DFT results

| crystal | case | theory | remark | result |
|---|---|---|---|---|
| gas-phase conversion of MoClF₃ to MoF₄ via protonolysis by HF with release of HCl | - | transition-state theory with Eckart tunneling on r2SCAN-D4//ωB97X-D3(BJ) | the same calculation in ωB97M-V missed its lab check on rates | log10 k_HPL at 100 °C (k in cm³/molecule/s) -16.8; log10 k_HPL at 200 °C (k in cm³/molecule/s) -16.0; log10 k_HPL at 300 °C (k in cm³/molecule/s) -15.4; log10 k_HPL at 400 °C (k in cm³/molecule/s) -15.0 |
| the reaction CO* → C* + O* on Rh(211) precovered with 5.6 C per nm² | 1.07 nm² cell | harmonic transition-state theory on r2SCAN+rVV10//rev-vdW-DF2 | the same calculation in rev-vdW-DF2 missed its lab check on clean surfaces' barriers; the layer has a lower arrangement that the search missed; the layer rearranges into a lower form than its reference; the slab's lower magnetic state isn't used | log10 of the reactive uptake coefficient at 300 °C, excluding site blocking by the layer -7.5 |